Crystal	Space group	System	Functional	Remark	EA [eV]	experiment
Al2AsP	R3m, #160	(11-20)-oriented surface, thickness t = 5.9 Å	DFT-HSE06	-	4.97	-
wurtzite aluminium arsenide	-	(10-10)-oriented surface, thickness t = 7.0 Å	r2SCAN+D3(BJ)	-	3.75	AlAs (F-43m): electron affinity 3.5 eV (300 K)
InAlN2	P3m1	(11-20) surface, 8.3 Å film	DFT-PBE	-	4.33	-
B1 potassium fluoride	-	(110)-oriented surface, thickness t = 7.5 Å	PBE+D3(BJ)	-	0.93	-
Cl5K4Na	Immm, #71	(010)-oriented surface, thickness t = 9.2 Å	HSE06@PBE	-	1.07	-
alpha-quartz germanium(IV) oxide	P3121, #152	(0001)-oriented surface, thickness t = 9.4 Å	DFT (LDA)	-	5.51	-
magnesium tin nitride	P3m1, #156	(11-20)-oriented surface, thickness t = 3.4 Å	DFT-PBEsol	-	4.32	-
α-tin(II) oxide	P4/nmm, #129	two-dimensional structure, 1L	r2SCAN+D3(BJ)	-	2.32	SnO (P4/nmm): electron affinity 3.8 eV (printed film about 4 nm thick, UPS)
CdHgSSe	P3m1, #156	(11-20)-oriented surface, thickness t = 6.3 Å	DFT-HSE06	-	3.82	-
Al2AsGaP2	Imm2, #44	(010)-oriented surface, thickness t = 5.9 Å	DFT-PBE	-	5.02	-
CdI2-type hafnium(IV) sulfide	-	two-dimensional structure, 1L	optB86b-vdW	-	5.26	-
MgSSeZn	P3m1, #156	(11-20)-oriented surface, thickness t = 16.1 Å	HSE06@PBE	-	3.53	-
Bi2SSeTe	R3m, #160	two-dimensional structure, 1L	PBE+D3(BJ)	doubtful	4.91	-
ZrO2	Pca21	(100) surface, 10.6 Å film	DFT-PBE	-	3.34	ZrO2 (phase not stated): electron affinity 2.4 eV
Mg3SSe2	I-4m2, #119	(100)-oriented surface, thickness t = 8.3 Å	HSE06@PBE	-	3.10	-
SnSiO4	Cmmm	(010) surface, 12.9 Å film	HSE06@PBE	-	5.34	-